Simulation summary

crystal	symmetry	functional	magnetic moment per atom [μB per atom]
V3Al7	C2/m	r2SCAN	0.00
LiMn5Cl12	C2/m	r2SCAN+U+rVV10	1.33
FeU3(PO4)6	R3	r2SCAN+U	0.24
CsTi3Si2O(PO4)6	C2/c	r2SCAN+U	0.03